First-principles data

Crystal & Case & Method & Remark & Result \\
\hline
pristine Si0.5Ge0.5(100) with buckled dimers in a p(2×2) arrangement & surface Si atom (bonded to 3 Ge, and to N of the adsorbate; 0.4 Å below the adsorbate-free surface's top heavy atom) beside reacted SiMe2(NMe2)2 (split into C4H12NSi (on Ge and Si) and C2H6N (on Si)), coverage = 0.82/nm2 & r²SCAN on r²SCAN+rVV10 geometries & one random arrangement of the alloy; other products may be lower & Si Bader charge (ground state) 1.11 e; Bader charge on Si in the core-hole state, including the charge of the hole 0.35 e \\
the gas-phase reaction SeH(SMe) → Se + MeSH & - & ωB97M(2)//PBE0-D3(BJ) & not checked against measurements; the saddle lies below the separated products; the products need a change of spin & HTS − H_reactants at 298 K, single step 144.1 kJ mol⁻¹ \\
amorphous In-Ga-Zn-O (In:Ga:Zn = 1:3:6) & O atom (bonded to 1 Ga and 2 Zn; 3.25 Å from the defect) at an O vacancy holding one H (charge -1; as H on metal; the missing O was bonded to 1 In and 2 Zn; nearest metals Zn at 1.8 Å, In at 2.1 Å, Zn at 2.8 Å, Zn at 2.8 Å and Zn at 3.0 Å) & LAK on r²SCAN geometries & such values missed their lab check; a learned potential made the glass; it may ionize in a larger cell; metals trap two of the electrons, and in HSE06 such forms are almost never as stable as charge +1 & ¹⁷O quadrupole coupling constant (C_Q) 4.88 MHz \\
the gas-phase ligand exchange MoF6 + AlH3 → MoHF5 + AlH2F & - & PW6B95-D3(BJ)//ωB97X-D3(BJ) & not checked against measurements & ΔHr(T = 298 K) -73.8 kJ mol⁻¹ \\